Computed values

1. YGe (I41/amd), (001) surface, 5.3 Å film: MVS work function Φ 2.5 eV
2. CuVO3 (No. 8), (010) surface, slab thickness = 11.0 Å: vdW-DF2 (remark: doubtful: it includes the strain energy of another functional's geometry) surface energy 0.8 J m⁻²
3. HfPt2Se3Te3 (No. 8), 2D sheet, 1-layer: rVV10 (remark: doubtful: the gap is so narrow that the bands may be crossed or inverted) calculated band gap Eg 0.1 eV
4. TaAu5 (No. 189), (10-10) surface, slab thickness = 8.5 Å: EAM (force field) surface energy 1.0 J m⁻²